Computed values

* baddeleyite (ZrO₂), substitutional B impurity at the Zr site (BZr): HSE06 (remark: this charge state isn't settled) r_min(B–O), charge state q = +2 1.36 Å, Δr(B) from the lattice site, q = +2 1.38 Å